DFT results

NbTi3O8 (space group C222, #21) by MACE-MPA-0 (machine-learned potential) → heat of formation -3.1 eV atom⁻¹